First-principles data

| Formula | Symmetry | System | Method | Remark | Result |
|---|---|---|---|---|---|
| Re6CoNi | P-6m2 | - | MACE-MPA-0 (machine-learned potential) | - | volume 14 A^3/atom |
| V₅W₂ | R-3m | on the lattice of Ta5W2 | DFT-PBEsol | - | theoretical band gap 0.0 eV |
| Mg₂YSbO₆ | R3 | +1.2% shear strain between [0001] and [1-100] | DFT-HSE06 | - | m_e* 0.43 m0 |
| C5H4N2O2 | P21/m | at 1 GPa | HSE06+D3(BJ) | without LO-TO splitting | highest-frequency Γ mode without LO–TO splitting 3288 cm^-1 |